First-principles data

an isolated pair of neutral Cl and Sn atoms, lowest electronic state found, classical scattering by the repulsive part of the potential, by centre-of-mass energy / scalar-relativistic ωB97M-V (remark: not checked against measurements) / momentum-transfer cross section at 100 eV 4.34 Å² / momentum-transfer cross section at 300 eV 2.57 Å² / momentum-transfer cross section at 1000 eV 1.35 Å² / momentum-transfer cross section at 3000 eV 0.653 Å²
Ge–H bond-breaking reaction between HF and the GeH(GeH₃)₂–H cluster model of Ge in water, 1 M etchant, +2 explicit H2O, direct reaction, no adduct formed / r2SCAN-D4/SMD//B3LYP-D4 (remark: this method missed its lab check; ωB97M-V's barriers for Ge and SiGe are far above those from measured etch rates) / Gibbs free energy barrier at 25 °C (largest rise from the reactants or any preceding minimum) 136.1 kJ/mol / log10 of the Eyring rate constant per bond (s⁻¹) at 25 °C and 1 M etchant -11.0